First-principles data

Compound; System; Functional; Remark; Binding energy of occupied level 2 (counted from the highest, with levels of like energy grouped) [eV]; Binding energy of occupied level 3 (counted from the highest, with levels of like energy grouped) [eV]; Binding energy of occupied level 4 (counted from the highest, with levels of like energy grouped) [eV]; Binding energy of occupied level 5 (counted from the highest, with levels of like energy grouped) [eV]; Binding energy of occupied level 6 (counted from the highest, with levels of like energy grouped) [eV]; Binding energy of occupied level 7 (counted from the highest, with levels of like energy grouped) [eV]
gaseous Zn(allyl)Cl; name: (allyl)chlorozinc; G0W0@ωB97X-D3(BJ)//ωB97X-D3(BJ); not checked against measurements; 11.4; 11.9; 12.8; 13.1; 13.7; 14.8